Calculated properties

a mean-field microkinetic model on rev-vdW-DF2 (worse than guessing on published processes) run on thermal ALD of CoSi2 on Si-terminated CoSi2(111) from CoCp(CO)2, then Si2H6, doses: 10 Pa for 2 s then 100 Pa for 10 s, with 5 s purges (remark: this model missed its lab check; growth from the precursor alone may be false; the model has no sink for the precursor's carbon, so any that stays limits growth; no growth of CoSi2, with solid C favoured; that may be false, as this functional puts deposition too far uphill) finished: net Co loading per cycle at T = 400 °C = 0.011 atoms/nm², net Si loading per cycle at T = 400 °C = 0.022 atoms/nm²
a mean-field microkinetic model on rev-vdW-DF2 (worse than guessing on published processes) run on thermal atomic layer deposition of Co on Co(0001) using cyclopentadienylcobalt dicarbonyl followed by CH3CH2OH, doses: 10 Pa for 2 s then 100 Pa for 10 s, with 5 s purges (remark: this model missed its lab check; may miss an oxide, with no Hubbard U; the model has no sink for the precursor's carbon, so any that stays limits growth; saturation is unsure, as dense layers rebuild the surface; no growth of Co, with solid C favoured; that may be false, as this functional puts deposition too far uphill) finished: net Co loading per cycle at T = 100 °C = 0.00 atoms/nm², net Co loading per cycle at T = 200 °C = 0.00 atoms/nm², net Co loading per cycle at T = 300 °C = 0.00 atoms/nm², net Co loading per cycle at T = 400 °C = 0.00 atoms/nm²